Simulation summary

InGaZnO<sub>4</sub> (amorphous), In atom (bonded to 6 O; 3.84 Å from the defect) at an O vacancy (charge +2; the missing O was bonded to 1 In, 1 Ga and 2 Zn; nearest metals Zn at 1.9 Å, Ga at 2.1 Å, Zn at 2.5 Å, In at 3.0 Å and Ga at 3.1 Å)
functional: LAK on r2SCAN geometries
remark: such values missed their lab check, which had only other elements; a learned potential made the glass
¹¹⁵In quadrupole coupling C_Q (eQV_zz/h): 170 MHz